Crystal; Space group; System; Method; Remark; Surface energy σ [J m-2]
(210)-oriented Bi1 C1 Ca5 O1 Pb1 Y1 surface; Pmmm; -; r²SCAN; -; 1.0
(120)-oriented Ca1 Co1 O3 surface; Pnma; -; r²SCAN; -; 1.0
Li2PtSi; F-43m; (331) surface; r²SCAN; -; 0.9
LiCaCuSiS4; I-4; (001) surface, another cut; r²SCAN; may be polar; 0.8
(110)-oriented Tc1 W1 surface; P42/mmc; -; r²SCAN; -; 3.2
(21-30)-oriented N2 Sc3 Si1 surface; P63/mmc; -; r²SCAN; -; 1.7
(211)-oriented Os1 P3 Ru2 Ti3 surface; Cm; -; r2SCAN+rVV10; -; 2.3
(110)-oriented Ag3 Ga1 In8 surface; I4/mmm; -; r²SCAN; -; 0.6
(12-1)-oriented Ag3 Au3 Ge10 P12 surface; C2; -; r2SCAN+rVV10; may be polar; 1.0
(10-14)-oriented rhombohedral LaWN3 surface; -; -; r²SCAN; -; 1.5
(0001)-oriented Br1 Cl1 Ge1 surface; P3m1; -; r²SCAN; -; 0.0
delafossite CuRhO2; R-3m; (11-20) surface; r²SCAN; -; 1.6
(01-11)-oriented Cu1 Rh1 Te2 surface; P-3m1; -; r²SCAN; -; 0.5
Li2MgCd4SiTe8; I-4m2; (213) surface; r2SCAN+rVV10; may be polar; 0.5
(112)-oriented I1 Li5 Te4 surface; I4/mmm; -; r2SCAN+rVV10; perhaps lowered by a distortion; 0.0
(010)-oriented Zn7(CN2)6(OH)F surface; Cm; -; r2SCAN+rVV10; -; 0.7
(311)-oriented Au1 Li1 Zn2 surface; Fm-3m; -; r²SCAN; -; 1.1
(110)-oriented Co7 Ge1 surface; Fm-3m; -; r²SCAN; -; 2.3
(021)-oriented Cu4 S1 Se5 surface; Pmmn; -; r²SCAN; -; 0.3
(111)-oriented Cs2 F6 Ir1 Na1 surface; Fm-3m; -; r²SCAN; -; 0.4
irarsite (IrAsS); P213; (111) slab; r2SCAN+rVV10; may be polar; 2.3
ErScZr2Ru4; P4mm; (100) surface; r²SCAN; -; 2.2
(112)-oriented Ag2 Ga1 O12 Te2 Y1 Zn2 surface; I41/acd; -; r²SCAN; -; 1.1
(11-21)-oriented As8 Ba3 Ga2 K1 Mn6 surface; P-3m1; -; r²SCAN; -; 0.7